First-principles data

## BaPt₂Au₃ (No. 191), neutral point defect V_{Ba}, 36 atoms per supercell, pure elements as reference
rMS-RPBEl results
remark: doubtful: it includes the strain energy of another functional's geometry
defect formation energy: 4.60 eV